First-principles data

| Compound | Space group | Case | Method | Remark | Result |
|---|---|---|---|---|---|
| Zr5Hf2N7 | C2/m, no. 12 | (010)-plane biaxial strain: +1.2% | PET-OMat-S (machine-learned potential) | - | volume 12.2 Å³ per atom |
| ZnLi | Pm-3m | - | PBEsol | without LO-TO splitting | top optical phonon 357 cm⁻¹ |
| InGaN2 | P4/nmm, no. 129 | - | PET-OMAD-S (machine-learned potential) | - | elastic constant C44 74.45 GPa; Poisson's ratio (Hill average) 0.291; longitudinal speed of sound in a polycrystal 6.102 km/s; transverse speed of sound in a polycrystal 3.310 km/s; elastic Debye temperature 492.2 K |
| Ga3As2N | - | isolated sheet, cell parameters taken from Ga3P2N | r2SCAN | - | mean electron mass 0.13 electron masses |